formula, system, functional, remark, length of the new Ru-O bond in the product [angstrom]
bare a-HfO2, "reaction Ru(PhEt)(Et-chd) → Ru(PhEt)* + Et-chd (Ru(PhEt)(Et-chd) = (1-ethyl-1,4-cyclohexadiene)(ethylbenzene)ruthenium), A = 1.19 nm² per cell", r2SCAN+rVV10, one patch of a glass that a learned potential made, 2.16
"a-Si2N2O with NH2, OH and NH surface densities of 1.7, 3.4 and 3.4 nm⁻²", "reaction O-H* + RuCp2 → O-Ru(C5H5)* + CpH (RuCp2 = bis(cyclopentadienyl)ruthenium), A = 1.18 nm² per cell", r2SCAN+rVV10, its edge-sharing tetrahedra may be unusually reactive; one patch of a glass that a learned potential made; the slab has a lower form, 1.92
"hydroxylated m-ZrO2(-111), bridging OH coverage 4.5 nm⁻²", "reaction Ru(acac)2(CO)2 → Ru(acac)2(CO)* + CO (Ru(acac)2(CO)2 = bis(acetylacetonato)dicarbonylruthenium), A = 1.33 nm² per cell", r2SCAN+rVV10, -, 2.11
"hydroxylated wurtzite ZnO(0001), with 5.6 bridging OH per nm²", "reaction O-H* + Ru(EtCp)2 → O-Ru(EtCp)* + EtCpH (Ru(EtCp)2 = bis(ethylcyclopentadienyl)ruthenium), 1.08 nm² cell", r2SCAN+rVV10, the polar slab has an unscreened field, 1.96